At the HSE06 level, Cu_{Ga} in β-gallium sesquioxide (charge -1, spin 1/2, on the Ga site with 6 O at a mean 2.00 Å, about C1 symmetry, nucleus: O with 2 Ga at 1.82 Å and 1 Cu at 1.95 Å, 1.95 Å from the atom with the most spin) shows a principal ¹⁷O hyperfine value (smallest in size) of -50.5 MHz, a principal ¹⁷O hyperfine value (middle in size) of -50.6 MHz, a principal ¹⁷O hyperfine value (largest in size) of -75.5 MHz and a core-polarization part of the isotropic ¹⁷O hyperfine coupling of 5.33 MHz.
According to HSE06, Ag_{Zn} in zinc monoxide (charge 0, spin 1/2, about C3v symmetry, nucleus: O with 3 Zn at 2.00 Å and 1 Ag at 2.08 Å, 2.08 Å from the atom with the most spin) has a principal ¹⁷O hyperfine value (smallest in size) of -5.92 MHz, a principal ¹⁷O hyperfine value (middle in size) of -5.92 MHz, a principal ¹⁷O hyperfine value (largest in size) of -161 MHz and a core-polarization part of the isotropic ¹⁷O hyperfine coupling of 44.6 MHz.
According to HSE06, v_{Zr} in ordered Hf0.5Zr0.5O2 (space group Pc) (polar orthorhombic phase, Hf and Zr in alternate (001) planes, charge -1, spin 1/2, about C1 symmetry, nucleus: O with 1 O at 1.32 Å, 1 Zr at 2.29 Å and 1 Hf at 2.38 Å, 1.32 Å from the atom with the most spin) (remark: the state is in doubt) has a principal ¹⁷O hyperfine value (smallest in size) of 19.6 MHz, a principal ¹⁷O hyperfine value (middle in size) of 24.3 MHz, a principal ¹⁷O hyperfine value (largest in size) of -160 MHz and a core-polarization part of the isotropic ¹⁷O hyperfine coupling of 48.6 MHz.
According to HSE06, v_{Ti} in rutile titanium(IV) oxide (charge -1, spin 1/2, about C1 symmetry, nucleus: O with 3 Ti at 1.95 to 1.97 Å, 3.45 Å from the atom with the most spin) (remark: this charge is never the stable one; the state is in doubt) has a principal ¹⁷O hyperfine value (smallest in size) of -2.41 MHz, a principal ¹⁷O hyperfine value (middle in size) of -2.47 MHz, a principal ¹⁷O hyperfine value (largest in size) of -11.8 MHz and a core-polarization part of the isotropic ¹⁷O hyperfine coupling of 2.42 MHz.
At the HSE06 level, Al_{Hf} in hafnium(IV) oxide (space group Pca21) (charge 0, spin 1/2, about C1 symmetry, nucleus: O with 3 Hf at 2.01 to 2.22 Å, 2.67 Å from the atom with the most spin) (remark: a lower, rearranged state exists; the electron may be partly the host's own) shows a principal ¹⁷O hyperfine value (smallest in size) of -1.08 MHz, a principal ¹⁷O hyperfine value (middle in size) of -1.28 MHz, a principal ¹⁷O hyperfine value (largest in size) of -29.3 MHz and a core-polarization part of the isotropic ¹⁷O hyperfine coupling of 7.77 MHz.
According to HSE06, the Ge_{Al}–H_{i} complex in alpha-aluminum(III) oxide (charge -1, spin 1/2, about C3 symmetry, nucleus: O with 3 Al at 1.80 to 1.90 Å, 2.46 Å from the atom with the most spin, mean of 3 alike) has a principal ¹⁷O hyperfine value (smallest in size) of -40.1 MHz, a principal ¹⁷O hyperfine value (middle in size) of -40.2 MHz, a principal ¹⁷O hyperfine value (largest in size) of -70.7 MHz and a core-polarization part of the isotropic ¹⁷O hyperfine coupling of 7.57 MHz.
At the HSE06 level, the C_{O}–C_{O} complex in quartz (silicon(IV) oxide) (space group P3221) (charge +1, spin 1/2, about C1 symmetry, nucleus: O with 2 Si at 1.57 to 1.64 Å, 2.98 Å from the atom with the most spin) (remark: this charge is never the stable one) shows a principal ¹⁷O hyperfine value (smallest in size) of 2.10 MHz, a principal ¹⁷O hyperfine value (middle in size) of 2.51 MHz, a principal ¹⁷O hyperfine value (largest in size) of -16.1 MHz and a core-polarization part of the isotropic ¹⁷O hyperfine coupling of 4.67 MHz.
At the HSE06 level, O on N's site in Si2N2O (space group Cmc21) (charge 0, spin 1/2, about C1 symmetry, nucleus: O with 2 Si at 1.63 Å, part of the defect, 2.9 Å from the atom with the most spin) (remark: this charge is never the stable one) shows a principal ¹⁷O hyperfine value (smallest in size) of 0.22 MHz, a principal ¹⁷O hyperfine value (middle in size) of 0.24 MHz, a principal ¹⁷O hyperfine value (largest in size) of -0.25 MHz and a core-polarization part of the isotropic ¹⁷O hyperfine coupling of -0.02 MHz.
At the HSE06 level, the Hf_{In}–v_{Zn} complex in indium gallium zinc oxide (space group P2/m) (Ga and Zn ordered in rows, charge 0, spin 1/2, on the In site with 6 O at a mean 2.19 Å, about C1 symmetry, nucleus: O with 2 Ga at 1.86 to 2.18 Å and 2 Zn at 2.01 to 2.02 Å, 2.53 Å from the atom with the most spin) (remark: this charge is never the stable one) shows a principal ¹⁷O hyperfine value (smallest in size) of 1.28 MHz, a principal ¹⁷O hyperfine value (middle in size) of 1.49 MHz, a principal ¹⁷O hyperfine value (largest in size) of -41.8 MHz and a core-polarization part of the isotropic ¹⁷O hyperfine coupling of 12.0 MHz.
At the HSE06 level, the N_{O}–v_{O} complex in cassiterite (tin(IV) oxide) (charge +2, spin 1/2, about C2v symmetry, nucleus: O with 3 Sn at 2.02 to 2.09 Å, 4.05 Å from the atom with the most spin, mean of 2 alike) shows a principal ¹⁷O hyperfine value (smallest in size) of -0.25 MHz, a principal ¹⁷O hyperfine value (middle in size) of -0.68 MHz, a principal ¹⁷O hyperfine value (largest in size) of -0.78 MHz and a core-polarization part of the isotropic ¹⁷O hyperfine coupling of 0.12 MHz.
According to HSE06, the v_{O}–v_{O} complex in cubic yttrium sesquioxide (space group Ia-3) (charge +1, spin 1/2, about C2 symmetry, nucleus: O with 4 Y at 2.25 to 2.36 Å, 4.72 Å from the atom with the most spin, mean of 2 alike) has a principal ¹⁷O hyperfine value (smallest in size) of -3.05 MHz, a principal ¹⁷O hyperfine value (middle in size) of -3.30 MHz, a principal ¹⁷O hyperfine value (largest in size) of -6.44 MHz and a core-polarization part of the isotropic ¹⁷O hyperfine coupling of 0.55 MHz.
According to HSE06, Cr_{In} in bixbyite diindium trioxide (charge 0, spin 3/2, on the In site with 6 O at a mean 2.18 Å, about S6 symmetry, nucleus: O with 4 In at 2.13 to 2.22 Å, 4.02 Å from the atom with the most spin, mean of 6 alike) has a principal ¹⁷O hyperfine value (smallest in size) of -0.04 MHz, a principal ¹⁷O hyperfine value (middle in size) of -0.09 MHz, a principal ¹⁷O hyperfine value (largest in size) of -0.58 MHz and a core-polarization part of the isotropic ¹⁷O hyperfine coupling of -0.01 MHz.
At the HSE06 level, N_{O} in hafnium(IV) silicate (space group I41/amd) (charge +2, spin 1/2, about C1 symmetry, nucleus: O with 1 Si at 1.60 Å and 2 Hf at 2.14 to 2.33 Å, 2.48 Å from the atom with the most spin) (remark: a lower, rearranged state exists) shows a principal ¹⁷O hyperfine value (smallest in size) of 1.69 MHz, a principal ¹⁷O hyperfine value (middle in size) of 2.02 MHz, a principal ¹⁷O hyperfine value (largest in size) of -25.7 MHz and a core-polarization part of the isotropic ¹⁷O hyperfine coupling of 7.49 MHz.
At the HSE06 level, the H_{i}–O_{i} complex in beta-trisilicon tetranitride (space group P63/m) (charge 0, spin 1/2, about C1 symmetry, nucleus: O with 1 H at 0.97 Å, part of the defect and with the most spin) (remark: this charge is never the stable one) shows a principal ¹⁷O hyperfine value (smallest in size) of 47.3 MHz, a principal ¹⁷O hyperfine value (middle in size) of 48.2 MHz, a principal ¹⁷O hyperfine value (largest in size) of -268 MHz and a core-polarization part of the isotropic ¹⁷O hyperfine coupling of 89.7 MHz.
At the HSE06 level, P_{O} in magnesium monoxide (charge +2, spin 1/2, about C2 symmetry, nucleus: O with 6 Mg at 2.07 to 2.14 Å, 3.24 Å from the atom with the most spin, mean of 2 alike) (remark: this charge is never the stable one) shows a principal ¹⁷O hyperfine value (smallest in size) of -1.72 MHz, a principal ¹⁷O hyperfine value (middle in size) of -1.72 MHz, a principal ¹⁷O hyperfine value (largest in size) of -9.28 MHz and a core-polarization part of the isotropic ¹⁷O hyperfine coupling of 1.89 MHz.
According to HSE06, H_{i} in α-quartz germanium(IV) oxide (charge 0, spin 1/2, about C1 symmetry, nucleus: O with 1 H at 0.98 Å and 1 Ge at 1.78 Å, 2.24 Å from the atom with the most spin) (remark: this charge is never the stable one) has a principal ¹⁷O hyperfine value (smallest in size) of -205 MHz, a principal ¹⁷O hyperfine value (middle in size) of -206 MHz, a principal ¹⁷O hyperfine value (largest in size) of -244 MHz and a core-polarization part of the isotropic ¹⁷O hyperfine coupling of 6.45 MHz.